First-principles data

Co1 Ge1 Mg1 (P4/nmm), (001) in-plane biaxial strain of -0.75%; r2SCAN+rVV10; near-Fermi-level density of states (DOS, window half-width ≈ 0.2 eV): 0.440 states/eV per atom; E_strain: 1.011 meV/atom; avg. in-plane stress (+ = tension): -1.674 GPa